Calculated properties

rhombohedral KPuS₂ [R-3m] | r²SCAN+rVV10 | ⟨q_Bader⟩(K): 0.80 e | ⟨q_Bader⟩(Pu): 1.82 e | ⟨q_Bader⟩(S): -1.31 e
monoclinic Ac₂MgZrO₆ [P2₁/c] | r²SCAN | ⟨q_Bader⟩(Mg): 1.76 e | ⟨q_Bader⟩(Ac): 2.26 e | ⟨q_Bader⟩(Zr): 2.59 e | ⟨q_Bader⟩(O): -1.48 e
monoclinic TlEuMnS₃ [P2₁/m] | r²SCAN | ⟨q_Bader⟩(Tl): 0.62 e | ⟨q_Bader⟩(Eu): 1.65 e | ⟨q_Bader⟩(Mn): 1.25 e | ⟨q_Bader⟩(S): -1.17 e
SrMg2F6 [P-31m] | r²SCAN | ⟨q_Bader⟩(Sr): 1.76 e | ⟨q_Bader⟩(Mg): 1.79 e | ⟨q_Bader⟩(F): -0.89 e
monoclinic LaMoO₄F [P2₁/c] | r²SCAN | ⟨q_Bader⟩(La): 2.33 e | ⟨q_Bader⟩(Mo): 2.76 e | ⟨q_Bader⟩(O): -1.07 e | ⟨q_Bader⟩(F): -0.79 e
tetragonal Na₂HgF₄ [I4₁/amd] | r²SCAN | ⟨q_Bader⟩(Na): 0.90 e | ⟨q_Bader⟩(Hg): 1.31 e | ⟨q_Bader⟩(F): -0.78 e
tetragonal Ca₅Si₃F [I4/mcm] | r²SCAN | ⟨q_Bader⟩(Ca): 1.37 e | ⟨q_Bader⟩(Si): -1.99 e | ⟨q_Bader⟩(F): -0.91 e
Sr9Sb3N2 [P-3m1] | r²SCAN+rVV10 | ⟨q_Bader⟩(Sr): 1.27 e | ⟨q_Bader⟩(Sb): -2.20 e | ⟨q_Bader⟩(N): -2.00 e
triclinic C₁₈H₁₈ClNO [P-1] | r²SCAN+rVV10 | ⟨q_Bader⟩(C): 0.08 e | ⟨q_Bader⟩(H): 0.08 e | ⟨q_Bader⟩(O): -1.23 e | ⟨q_Bader⟩(N): -1.35 e | ⟨q_Bader⟩(Cl): -0.26 e
rhombohedral Ca₂Pt₃Sn [R-3m] | r²SCAN | ⟨q_Bader⟩(Ca): 1.40 e | ⟨q_Bader⟩(Pt): -1.05 e | ⟨q_Bader⟩(Sn): 0.36 e
trigonal V₈Al₄C₃N [P-3m1] | r²SCAN | ⟨q_Bader⟩(V): 1.01 e | ⟨q_Bader⟩(Al): -0.28 e | ⟨q_Bader⟩(C): -1.76 e | ⟨q_Bader⟩(N): -1.71 e
Sr2Pd2Cu15 [R-3m] | r²SCAN | ⟨q_Bader⟩(Sr): 1.35 e | ⟨q_Bader⟩(Pd): -0.39 e | ⟨q_Bader⟩(Cu): -0.13 e
tetragonal Tl₃ReClF₆ [P4/mbm] | r²SCAN | ⟨q_Bader⟩(Tl): 0.86 e | ⟨q_Bader⟩(Re): 2.50 e | ⟨q_Bader⟩(Cl): -0.71 e | ⟨q_Bader⟩(F): -0.73 e
CaCu4Ga [P-6m2] | r²SCAN | ⟨q_Bader⟩(Ca): 1.39 e | ⟨q_Bader⟩(Cu): -0.30 e | ⟨q_Bader⟩(Ga): -0.18 e
trigonal FeBPO₄(OH)₂ [P3₂21] | r²SCAN+U | ⟨q_Bader⟩(Fe): 1.56 e | ⟨q_Bader⟩(H): 0.62 e | ⟨q_Bader⟩(B): 2.46 e | ⟨q_Bader⟩(P): 3.89 e | ⟨q_Bader⟩(O): -1.53 e
tetragonal Pu₅Ru₃ [I4/mcm] | r²SCAN | ⟨q_Bader⟩(Pu): 0.83 e | ⟨q_Bader⟩(Ru): -1.39 e
hexagonal Zr₆FePd₂ [P-62m] | r²SCAN | ⟨q_Bader⟩(Zr): 0.97 e | ⟨q_Bader⟩(Fe): -2.00 e | ⟨q_Bader⟩(Pd): -1.91 e
calcium sulfite hemihydrate (Ca₂(SO₃)₂·H₂O) | r²SCAN | ⟨q_Bader⟩(Ca): 1.67 e | ⟨q_Bader⟩(H): 0.60 e | ⟨q_Bader⟩(S): 2.64 e | ⟨q_Bader⟩(O): -1.41 e
monoclinic Cs₃Pb₂NpS₆ [C2/m] | r²SCAN+rVV10 | ⟨q_Bader⟩(Cs): 0.79 e | ⟨q_Bader⟩(Pb): 1.07 e | ⟨q_Bader⟩(Np): 2.05 e | ⟨q_Bader⟩(S): -1.09 e
C11H10MoNO4Pt [P-1] | r²SCAN+rVV10 | ⟨q_Bader⟩(N): -1.28 e | ⟨q_Bader⟩(H): 0.07 e | ⟨q_Bader⟩(Mo): 1.41 e | ⟨q_Bader⟩(Pt): -0.03 e | ⟨q_Bader⟩(C): 0.36 e | ⟨q_Bader⟩(O): -1.20 e
triclinic Zr₃(AsO₄)₄(O₂)₂ [P-1] | r²SCAN | ⟨q_Bader⟩(Zr): 2.77 e | ⟨q_Bader⟩(As): 2.92 e | ⟨q_Bader⟩(O): -1.00 e
tetragonal AgGa₃Cr₈Se₁₆ [P-4m2] | r²SCAN | ⟨q_Bader⟩(Ag): 0.35 e | ⟨q_Bader⟩(Ga): 1.02 e | ⟨q_Bader⟩(Cr): 1.25 e | ⟨q_Bader⟩(Se): -0.84 e
orthorhombic K₅MnCl₈ [Cmmm] | r²SCAN+U+rVV10 | ⟨q_Bader⟩(K): 0.86 e | ⟨q_Bader⟩(Mn): 1.63 e | ⟨q_Bader⟩(Cl): -0.74 e
orthorhombic Ca₂Zn₁₀Al [Pnnm] | r²SCAN | ⟨q_Bader⟩(Ca): 1.38 e | ⟨q_Bader⟩(Zn): -0.38 e | ⟨q_Bader⟩(Al): 1.06 e
rhombohedral La₈Sb₄AsSe₃ [R-3m] | r²SCAN+rVV10 | ⟨q_Bader⟩(La): 1.59 e | ⟨q_Bader⟩(Sb): -1.65 e | ⟨q_Bader⟩(As): -1.77 e | ⟨q_Bader⟩(Se): -1.45 e
tetragonal LuVO₄ [P4/nbm] | r²SCAN | ⟨q_Bader⟩(Lu): 2.29 e | ⟨q_Bader⟩(V): 2.32 e | ⟨q_Bader⟩(O): -1.15 e
ScCl3 [R-3] | r²SCAN+rVV10 | ⟨q_Bader⟩(Sc): 2.01 e | ⟨q_Bader⟩(Cl): -0.67 e
tetragonal TiTa₃Mn₂ [P4/mmm] | r²SCAN | ⟨q_Bader⟩(Ti): 0.95 e | ⟨q_Bader⟩(Ta): 0.18 e | ⟨q_Bader⟩(Mn): -0.74 e
monoclinic CuPdF₄ [P2₁/c] | r²SCAN+U | ⟨q_Bader⟩(Cu): 1.42 e | ⟨q_Bader⟩(Pd): 1.21 e | ⟨q_Bader⟩(F): -0.66 e
orthorhombic MgAuO₂ [Cmmm] | r²SCAN | ⟨q_Bader⟩(Mg): 1.76 e | ⟨q_Bader⟩(Au): 0.74 e | ⟨q_Bader⟩(O): -1.25 e
tetragonal Ti₄NiSb₂ [I4/mcm] | r²SCAN | ⟨q_Bader⟩(Ti): 1.11 e | ⟨q_Bader⟩(Ni): -1.67 e | ⟨q_Bader⟩(Sb): -1.39 e
orthorhombic MgFeP [Pnma] | r²SCAN | ⟨q_Bader⟩(Mg): 1.64 e | ⟨q_Bader⟩(Fe): 0.20 e | ⟨q_Bader⟩(P): -1.84 e